{"compound": "orthorhombic TiTa", "space_group": "Cmmm", "method": "GGA-PBEsol", "a [Å]": 3.229, "lattice constant b [Å]": 4.592, "unit-cell edge length c [Å]": 4.595, "ρ_calc [g/cm3]": 11.15, "average nearest-neighbor distance [Å]": 2.807, "shortest Ti nearest-neighbour distance [Å]": 2.807}
{"compound": "orthorhombic WMo₃Te₈", "space_group": "Imm2", "system": "pressurized to 6 GPa", "method": "optB88-vdW", "mh* (harmonic average over directions) [m_0]": 1.181}